First-principles data

Calculations on the (1 0 0) surface of ordered Ba₀.₅Sr₀.₅MgBi₂ (space group No. 107) (thickness t = 11.6 Å) with DFT-PBEsol yield a nearest-neighbor distance averaged over all atoms of 3.100 Å, a slab thickness between the outermost nuclei of 9.817 Å and a shortest interatomic contact of 2.792 Å.